Calculated properties

We ran r²SCAN on the nitrogen–tin complex (N_Si–Sn_Si) in diamond cubic silicon [Fd-3m] (charge 0, C3v symmetry) and found that its mean distance from N to 3 Si neighbours (for the defect's N, 64-site cell, one k-point) is 1.892 Å and its net spin moment is 1 μB.